Calculated properties

Au6AgY2 [C2/m]
functional: r²SCAN
shortest Au–Au distance: 2.85 Å
minimum silver–gold bond distance d_min: 2.89 Å
minimum yttrium–gold bond distance d_min: 2.94 Å

PtSr3Ba [I4mm]
functional: r²SCAN+rVV10
mean Bader atomic volume of barium: 44.9 Å³
mean Bader atomic volume of strontium: 42.8 Å³
mean Bader atomic volume of platinum: 58.4 Å³

KBaI2Br [Cmcm]
functional: HSE
calculated smallest direct gap: 4.62 eV
bandgap calculated with spin–orbit coupling (SOC): 4.25 eV
calculated SOC-corrected minimum direct gap: 4.49 eV

NiMg2Ge2 [C2/m]
functional: r²SCAN
density of electronic states at εF: 0.31 per eV per atom

AgEuCeTe3 [Cmcm]
functional: r²SCAN+rVV10
average Bader charge of Ag: -0.03 e
average Bader charge of Ce: 1.67 e
average Bader charge of Eu: 1.44 e
average Bader charge of Te: -1.03 e

Bi5FeTi3O15 [Cm]
functional: r²SCAN+U
density ρ: 7.80 g/cm3

CeSrRb2Br8 [P2/m]
functional: r²SCAN + spin-orbit coupling
r2SCAN-calculated gap including spin-orbit effects: 0.65 eV

Fe2NiPt3 [Cmmm]
functional: r²SCAN
net spin moment: 1.47 μB/atom

MnVP2O8 [P21/m]
functional: r²SCAN+U
effective mass of electrons normal to the (100) plane: 2.8 mₑ
effective mass of electrons along the crystallographic b axis: 7.9 mₑ

Rh4CoCa2B4 [Fmmm]
functional: r²SCAN
Ca 3d contribution to N(EF) in states per eV per Ca atom: 0.14
Co 3d contribution to N(EF) in states per eV per Co atom: 0.69
Rh 4d contribution to N(EF) in states per eV per Rh atom: 0.32
B 2p contribution to N(EF) in states per eV per B atom: 0.29

La2Ni4In5 [Fmmm]
functional: r²SCAN
Vzz at the La nucleus: -9.80 ×10²¹ V/m²
ηQ(La): 0.31
magnitude of CQ(La): 48.8 MHz
highest pure quadrupole resonance frequency of lanthanum: 10.4 MHz
Vzz at the Ni nucleus: -3.28 ×10²¹ V/m²
ηQ(Ni): 0.49

LaRhTe [F-43m]
functional: r²SCAN+rVV10
minimum lanthanum–rhodium bond distance d_min: 2.91 Å
minimum rhodium–tellurium bond distance d_min: 2.91 Å

NaMnHfS4 [Cm]
functional: HSE
calculated energy gap for one spin direction: 2.14 eV

La2CuFeO6 [P21/c]
functional: r²SCAN+U
average Bader charge of La: 2.16 e
average Bader charge of Cu: 1.35 e
average Bader charge of Fe: 1.90 e
average Bader charge of O: -1.26 e

Sc2Ti4Al3C3 [C2/c]
functional: r²SCAN
Drude plasma energy ħΩ_p: 2.67 eV
Fermi-surface rms average of vF: 3.28 ×10⁵ m/s
ρ·λ: 23.3 ×10⁻¹⁶ Ω m²
minimum unscreened plasma frequency: 1.59 eV
largest principal plasma frequency: 3.16 eV
best-axis ρλ: 16.8 ×10⁻¹⁶ Ω m²

Pu2NpRb3Se6 [C2/m], neptunium-237 Mössbauer spectra
functional: r²SCAN+rVV10
δ(Np) relative to NpAl2: 23 mm/s